[TPSS] NbPtS₂Se₂ (space group Pm): electronic DOS in a window of about ±0.2 eV centered on the Fermi energy = 0.511 states/eV per atom
[MS-PBEl] Sr₂IrPtGa₄ (space group Amm2), (001)-plane biaxial strain: -0.75%: electronic DOS in a window of about ±0.2 eV centered on the Fermi energy = 0.437 states/eV per atom
[HSE12s] L12 LaSn₃ (space group Pm3̄m): electronic DOS in a window of about ±0.2 eV centered on the Fermi energy = 0.490 states/eV per atom, average electron speed at the Fermi level = 6.786 10⁵ m/s
[GGA-PBEsol] TiGaBr6 (space group R-3): electronic DOS in a window of about ±0.2 eV centered on the Fermi energy = 0.308 states/eV per atom, isotropic shear modulus μ (Hill approximation) = 19.96 GPa, E_VRH = 47.71 GPa, elastic stiffness c11 = 45.91 GPa, elastic stiffness c12 = 7.79 GPa, elastic stiffness c13 = 17.89 GPa
[r²SCAN] TaTiMn4B2 (space group Amm2), +0.8% uniaxial strain along [100] (remark: doubtful): electronic DOS in a window of about ±0.2 eV centered on the Fermi energy = 0.590 states/eV per atom, spin polarization P close to the Fermi level = 7.61 %, largest on-site spin moment = 2.580 μ_B, energy relative to the unstrained structure = 0.663 meV atom⁻¹, axial stress under uniaxial loading (tensile positive) = 2.309 GPa
[HSE] CaLa₂Zn₆ (space group P6/mmm), +1.5% axial strain in the [0001] direction: electronic DOS in a window of about ±0.2 eV centered on the Fermi energy = 0.559 states/eV per atom
[LDA] NbPt₆Zn (space group P4/mmm): electronic DOS in a window of about ±0.2 eV centered on the Fermi energy = 0.524 states/eV per atom
[LDA] Nb₅Ni (space group P4/mmm): electronic DOS in a window of about ±0.2 eV centered on the Fermi energy = 1.219 states/eV per atom